Calculated properties

When tetragonal BaCsNpO4 (#107) is calculated with r²SCAN, the n-type DOS effective mass is 4.0 m0, the N_c at 300 K is 2e+20 cm^-3, the separation between the lowest conduction band and the next one of the same spin is 0.08 eV, the energy of the opposite-spin conduction band minimum above the CBM is 0.40 eV, the m_h is 3.1 m0 and the hole DOS mass m_dh is 2.9 m0.
We ran r²SCAN on rhombohedral Ge2V3W3 (#155) and found that its bulk modulus B is 244 GPa.
We ran r2SCAN+rVV10 on orthorhombic rubidium germanium bromide (#33) and found that its bulk modulus B is 14 GPa.
We ran r2SCAN+rVV10 on Ba2SrIn2Sb4 (C2/m) and found that its stiffness matrix element C44 is 13.9 GPa, its stiffness matrix element C55 is 18.8 GPa, its stiffness matrix element C66 is 21.3 GPa, its stiffness matrix element C15 is -0.7 GPa, its stiffness matrix element C25 is -1.8 GPa and its stiffness matrix element C35 is 3.2 GPa.
We ran r2SCAN+U on Tl2NpO4 (I4/mmm) and found that its main component V_zz of the EFG tensor at Tl is -3.56 ×10²¹ V/m² and its η of the EFG at Tl is 0.00.
When tetragonal Ir6MnZn (#123) is calculated with r²SCAN, the total magnetic moment per atom is 0.00 Bohr magnetons per atom.
When La3PdAu2 (Cmmm) is calculated with r²SCAN, the interband imaginary permittivity ε″ at 0.5 eV is 43, the interband imaginary permittivity ε″ at 0.75 eV is 23, the interband imaginary permittivity ε″ at 1 eV is 16, the interband imaginary permittivity ε″ at 1.25 eV is 14, the interband imaginary permittivity ε″ at 1.5 eV is 12 and the interband imaginary permittivity ε″ at 2 eV is 16.
We ran r2SCAN+rVV10 on Rb2LiPdBr6 (R-3m) and found that its calculated energy gap for the semiconducting spin direction is 1.18 eV.
When Sc5CuZn4 (P4/mmm) is calculated with r²SCAN, the E_f is -0.38 eV/atom.
When rocksalt cerium monoxide is calculated with r2SCAN+U, the stiffness matrix element C11 is 274 GPa, the stiffness matrix element C12 is 60.5 GPa and the stiffness matrix element C44 is 52.7 GPa.
We ran r²SCAN on rhombohedral InMg2O6Sb (#146) and found that its n-type DOS effective mass is 0.33 m0, its N_c at 300 K is 4.8e+18 cm^-3, its E_CB2 − E_CB1 is 3.86 eV, its m_h is 4.0 m0, its hole DOS mass m_dh is 13 m0 and its N_v at 300 K is 1.2e+21 cm^-3.
We ran r²SCAN on trigonal terbium trihydride (#165) and found that its modulus of rigidity is 58.0 GPa, its modulus of elasticity is 141 GPa, its Poisson's ratio is 0.22, its crystal density is 6.94 g/cm3, its bulk modulus B is 82.6 GPa and its elastic anisotropy index Aᵁ is 0.59. Experiment gives TbH3 (hexagonal, P-3c1) a density of 6.81 g/cm³.